Crystal, Space group, System, Functional, Remark, Result
Cu2InAlS4, I-4, indium monovacancy, r²SCAN with HSE06 band edges, further charges may be stable, unpaired electrons (charge -1) 2; unpaired electrons (charge -2) 1; unpaired electrons (charge -3) 0.00
CdO, Fm-3m, nitrogen-for-oxygen substitution, r²SCAN with HSE06 band edges, -, unpaired electrons (charge +1) 2; unpaired electrons (charge 0) 1
Cu3SbSe3, Pnma, "Co on Cu's site, site 4c at 0.21 0.25 0.05", r²SCAN with HSE06 band edges, -, unpaired electrons (charge 0) 2; unpaired electrons (charge -1) 1; unpaired electrons (charge -2) 0.00
Rb2Pd3Se4, Fddd, "palladium monovacancy, crystallographic site 8a located at 0.12, 0.12, 0.12", r²SCAN+rVV10 with HSE06 band edges, -, unpaired electrons (charge +1) 1; unpaired electrons (charge -1) 1; unpaired electrons (charge -2) 0.00
Zn4B6O13, I-43m, B vacancy, r²SCAN with HSE06 band edges, -, unpaired electrons (charge +1) 0.00; unpaired electrons (charge 0) 1; unpaired electrons (charge -1) 2; unpaired electrons (charge -2) 1; unpaired electrons (charge -3) 0.00
BaSi7N10, Pc, barium monovacancy, r²SCAN with HSE06 band edges, further charges may be stable, unpaired electrons (charge -1) 1; unpaired electrons (charge -2) 0.00
In6MoO12, R-3, molybdenum monovacancy, r²SCAN with HSE06 band edges, -, unpaired electrons (charge +4) 0.00; unpaired electrons (charge +3) 1; unpaired electrons (charge +2) 0.00; unpaired electrons (charge 0) 0.00; unpaired electrons (charge -1) 1; unpaired electrons (charge -2) 0.00
Cu2BeSiTe4, I-42m, silicon antisite on the beryllium site, r²SCAN+rVV10 with HSE06 band edges, -, unpaired electrons (charge +2) 0.00; unpaired electrons (charge +1) 1; unpaired electrons (charge 0) 0.00
Ruddlesden-Popper Ba2SnO4, I4/mmm, "nitrogen-for-oxygen substitution, crystallographic site 4c, frac. coords. [0, 0.5, 0]", r²SCAN with HSE06 band edges, -, unpaired electrons (charge +1) 2; unpaired electrons (charge 0) 1; unpaired electrons (charge -1) 0.00
Ba2LaTaO6, P21/c, W on Ta's site, r²SCAN with HSE06 band edges, further charges may be stable, unpaired electrons (charge +1) 0.00; unpaired electrons (charge 0) 1; unpaired electrons (charge -1) 2; unpaired electrons (charge -2) 3
DyPSe3S, P-1, sulfur monovacancy, r²SCAN+rVV10 with HSE06 band edges, further charges may be stable, unpaired electrons (charge +1) 1; unpaired electrons (charge 0) 0.00
BiSc(BO3)2, R-3, nickel-for-scandium substitution, r²SCAN with HSE06 band edges, -, unpaired electrons (charge +1) 0.00; unpaired electrons (charge 0) 1; unpaired electrons (charge -1) 2; unpaired electrons (charge -3) 0.00
Ti2RhIrAs2, Pm, "Rh vacancy, site 1a at 0.19 0 0.56", r²SCAN with HSE06 band edges, -, unpaired electrons (charge +1) 0.00; unpaired electrons (charge 0) 1
La(CN2)Cl, P21/m, "silicon-for-nitrogen substitution, on the 2e position, fractional coordinates 0.57, 0.25, 0.84", r²SCAN with HSE06 band edges, -, unpaired electrons (charge +3) 0.00; unpaired electrons (charge +1) 0.00; unpaired electrons (charge 0) 1; unpaired electrons (charge -1) 0.00
Mg2TeSe, Cm, "selenium monovacancy, crystallographic site 2a located at 0.93, 0, 0.29", r²SCAN+rVV10 with HSE06 band edges, further charges may be stable, unpaired electrons (charge +2) 0.00; unpaired electrons (charge 0) 0.00; unpaired electrons (charge -1) 1
Cu2Al2TeSe3, C2, cobalt-for-copper substitution, r²SCAN with HSE06 band edges, further charges may be stable, unpaired electrons (charge +1) 3; unpaired electrons (charge 0) 2
BiMg2O2(PO4), Pnma, Mg on Bi's site, r²SCAN with HSE06 band edges, -, unpaired electrons (charge +1) 0.00; unpaired electrons (charge 0) 1; unpaired electrons (charge -1) 0.00
ZnGa2Se4, P-42m, lithium-for-zinc substitution, r²SCAN with HSE06 band edges, further charges may be stable, unpaired electrons (charge 0) 1; unpaired electrons (charge -1) 0.00
Janus SnSeS, P3m1, Se vacancy, r²SCAN+rVV10 with HSE06 band edges, -, unpaired electrons (charge +2) 0.00; unpaired electrons (charge +1) 1; unpaired electrons (charge 0) 0.00
layered perovskite BaLa2In2O7, -, lanthanum antisite on the indium site, r²SCAN with HSE06 band edges, -, unpaired electrons (charge +1) 1; unpaired electrons (charge 0) 0.00
GaSe, C2/m, "P on Se's site, site 4i at 0.34 0 0.32", r²SCAN+rVV10 with HSE06 band edges, -, unpaired electrons (charge 0) 1; unpaired electrons (charge -1) 0.00
Ca2PtSnO6, P21/c, oxygen self-interstitial, r²SCAN with HSE06 band edges, further charges may be stable, unpaired electrons (charge 0) 0.00; unpaired electrons (charge -1) 1
SrMg3SiN4, I41/a, europium-for-strontium substitution, r²SCAN with HSE06 band edges, -, unpaired electrons (charge +1) 6; unpaired electrons (charge 0) 7; unpaired electrons (charge -1) 8
Cu2TiTe3, C2/m, interstitial Ti, r²SCAN with HSE06 band edges, further charges may be stable, unpaired electrons (charge +2) 2; unpaired electrons (charge +1) 3; unpaired electrons (charge 0) 4